With LAK + Landauer transport, we obtain for the Ti-doped Σ13 (431)[1̄11] symmetric tilt grain boundary of bcc Mo (solute in place of Mo, solute density per area 3.95 nm⁻²) (remark: the same calculation in r2SCAN missed its lab check on pure metals' clean boundaries; the solute hardly binds there; the solute's site lies off the boundary plane; may not be converged) a RA_doped − RA_clean of 0.044 fΩ m², a specific resistance of 0.907 fΩ m², a R̄ of 50.8 % and a G/A (Landauer) of 0.5598 ×10¹⁵ S/m².